{"formula": "Cs2Sb2STe2Se", "sg": "P1, no. 1", "case": "on the lattice of Rb2Sb2STe2Se", "xc": "r²SCAN", "remark": "without LO-TO splitting", "highest zone-center phonon frequency [cm-1]": 338}
{"formula": "La-Ir compound La2Ir", "sg": "P-3m1, no. 164", "xc": "PET-OMat-S (machine-learned potential)", "remark": "without LO-TO splitting", "highest zone-center phonon frequency [cm-1]": 131}
{"formula": "Sr2Ta2O7 (strontium tantalum oxide)", "sg": "Cmcm, no. 63", "case": "+1.12% shear strain between [100] and [001]", "xc": "GGA-PBEsol", "remark": "without LO-TO splitting", "highest zone-center phonon frequency [cm-1]": 865}
{"formula": "RbMgInCl6 (rubidium magnesium indium chloride)", "sg": "P312, no. 149", "case": "on the lattice of RbMgBiCl6", "xc": "r²SCAN", "remark": "without LO-TO splitting", "highest zone-center phonon frequency [cm-1]": 273}
{"formula": "CaHfO3", "sg": "Cmcm", "xc": "r²SCAN", "remark": "without LO-TO splitting", "highest zone-center phonon frequency [cm-1]": 742}
{"formula": "W-Mo compound WMo4", "sg": "C2/m, no. 12", "xc": "EAM (force field)", "remark": "without LO-TO splitting", "highest zone-center phonon frequency [cm-1]": 274}
{"formula": "Hg5Se4Te", "sg": "R3m, no. 160", "case": "+2.4% uniaxial strain along [0001]", "xc": "GGA-PBEsol", "remark": "without LO-TO splitting", "highest zone-center phonon frequency [cm-1]": 170}
{"formula": "MgCdGe2As4", "sg": "I-4, no. 82", "case": "+2% uniaxial strain along [100]", "xc": "r²SCAN", "remark": "without LO-TO splitting", "highest zone-center phonon frequency [cm-1]": 291}
{"formula": "In5Ga2N5As2", "sg": "R3m, no. 160", "case": "at 3 GPa", "xc": "GGA-PBEsol", "remark": "without LO-TO splitting", "highest zone-center phonon frequency [cm-1]": 623}
{"formula": "ScRh2PtB (scandium rhodium platinum boride)", "sg": "P4/mmm, no. 123", "case": "on the lattice of ScRh2NiB", "xc": "PET-OMat-S (machine-learned potential)", "remark": "without LO-TO splitting", "highest zone-center phonon frequency [cm-1]": 887}
{"formula": "Na2Li2SnO4 (sodium lithium tin oxide)", "sg": "C2/m, no. 12", "xc": "MACE-MPA-0 (machine-learned potential)", "remark": "without LO-TO splitting", "highest zone-center phonon frequency [cm-1]": 554}
{"formula": "Mo3Ir", "sg": "Pm-3n", "case": "at 5 GPa", "xc": "r²SCAN", "remark": "without LO-TO splitting", "highest zone-center phonon frequency [cm-1]": 283}
{"formula": "HgZn4S5 (mercury zinc sulfide)", "sg": "I-4, no. 82", "case": "+0.8% biaxial strain in the (001) plane", "xc": "r²SCAN", "remark": "without LO-TO splitting", "highest zone-center phonon frequency [cm-1]": 323}
{"formula": "Cd3Zn2Se2Te3", "sg": "Imm2, no. 44", "xc": "HSE", "remark": "without LO-TO splitting", "highest zone-center phonon frequency [cm-1]": 198}
{"formula": "Ta-Cr compound Ta3Cr2", "sg": "I4/mmm, no. 139", "case": "on the lattice of Ta3Mo2", "xc": "HSEsol", "remark": "without LO-TO splitting", "highest zone-center phonon frequency [cm-1]": 258}
{"formula": "Hg2Zn5S5Te2", "sg": "R3m, no. 160", "xc": "GGA-PBEsol", "remark": "without LO-TO splitting", "highest zone-center phonon frequency [cm-1]": 328}